Within GGA-PBEsol, Ti on the Sc site (Ti_{Sc}) (site 2 of 2) in tetragonal ordered Sc0.6Al0.4N (I4/mmm, tetragonal) (dopant: Ti, 16.7%) is found to have a lattice constant a of 3.047 Å, a lattice constant c of 21.47 Å, a mean distance from the doped site to its 6 nearest neighbours of 2.144 Å and a change in volume per atom of -2.382 %. Within GGA-PBEsol, the (110) surface of LiNiAl2 (Fm-3m) (4.2 Å film) (remark: doubtful: it includes the strain energy of another functional's geometry) is found to have a surface energy of 1.25 J/m2. rhombohedral Al2AsBi(11-20) surface (R3m, rhombohedral) (film thickness 4.2 Å) was studied in PBE+D3, where its calculated band gap equals 1.60 eV. fluorite-type barium chloride(111) surface (film thickness 12.5 Å) was studied in GGA-PBEsol, where its electron affinity equals 1.67 eV. Within GGA-PBE, tetragonal Ba2SnTiO6 (P4mm, tetragonal) is found to have an energy of formation of -2.64 eV/atom. Within GGA-PBEsol, cubic CdNi2O4 (Fd-3m, cubic) is found to have a density of states within about 0.4 eV of the Fermi level of 0.544 states/eV per atom, a spin polarisation near the Fermi level of 69.38 % and a largest spin moment on one atom of 0.723 μB. Within MACE-MPA-0 (machine-learned potential), Mg substituting for Cd (site 3 of 6) in Cd2SSe (P3m1) (1 in 18) is found to have a substitution energy of -1.41 eV. pyrite-type palladium diantimonide(111) surface (film thickness 11.2 Å) was studied in GGA-PBE (remark: doubtful: it includes the strain energy of another functional's geometry), where its surface energy equals 0.82 J/m2.